We ran r2SCAN on a Si-centred dangling bond with C₃ back-bonds near the nitrogen-incorporated SiO₂/4H-SiC polar-face interfaces (0.7 Å into the 4H-SiC from interface 1, the Si face, (0001), of 4H-SiC against nitrided SiO2, total charge 0, reaction: Si-H → H in one of that atom's back bonds) (remark: one path at one site in one model; only H's modes are counted; the same calculation in HSE06 missed its lab check) and found that its ZPE correction to the forward barrier (H) is -0.066 eV, its ZPE(TS) − ZPE(initial state), D isotope is -0.047 eV, its zero-point contribution to the barrier of the back reaction with hydrogen is -0.088 eV, its ΔZPE‡_rev (D) is -0.063 eV, its ZPE correction to the reaction energy (H) is 0.023 eV and its zero-point energy contribution to ΔE of reaction, with deuterium is 0.016 eV.